- Rb$_3$GdF$_6$ (P$\bar{3}$m1): r²SCAN (remark: the magnetic order is undecided) net moment 0.7 μB/atom
- LaThPSe$_3$ (P2$_1$/m): HSE06 calculated least direct gap 0.41 eV
- SrZnSbH (P3m1): HSE06 volume 22 Å³/atom
- V2O3 (P-1): r2SCAN+U density 3.55 g/cm³; vs measured: V2O3 (corundum type, R-3c): density 4.95 g/cm³
- NiFe3O5F (P21), transition: Néel: r2SCAN+U linear response mean-field Néel temperature by linear response 864 K, Curie-Weiss temperature by linear response -771 K, magnon bandwidth by linear response 109 meV, magnon speed by linear response 30.6 km/s
- CaScSi (I4/mmm): r²SCAN density 2.56 g/cm³, energy above competing phases 67 meV/atom, cohesive energy 4.18 eV/atom, states at Fermi level 0.42 per eV per atom
- CuNbN$_2$ (R$\bar{3}$m): HSE06 net moment 0.0 μB/atom
- FeBe$_3$ (P6$_3$/mmc): PBE density 4.09 g/cm³, energy above competing phases 41 meV/atom, cohesive energy 4.19 eV/atom, states at Fermi level 0.46 per eV per atom
- TaVO5 (Pnma): r2SCAN+U calculated band gap 2.6 eV
- LiGaI$_3$ (P2$_1$/m): HSE06 calculated band gap 3.3 eV
- LuRh$_4$Zn$_3$ (Cmmm): PBE energy of formation -0.5 eV/atom
- LiInTe$_2$ (I4/mcm): r²SCAN energy of formation -0.6 eV/atom
- AgBiTe$_2$ (Fd$\bar{3}$m), spin-paired calculation: r²SCAN density 8.01 g/cm³, cohesive energy 2.61 eV/atom; vs measured: AgBiTe2 (phase not stated): density 8.14 g/cm³ (X-ray density)
- pyrochlore PbTiO$_3$: PBE shear modulus 53 GPa, Young's modulus 141 GPa; vs measured: PbTiO3 (P4mm): Young's modulus 81 GPa (298 K)
- Sc$_5$Ga$_3$ (Cmcm): r²SCAN net moment 0.0 μB/atom
- Hf$_2$BN (Cmcm): r²SCAN calculated band gap 0.0 eV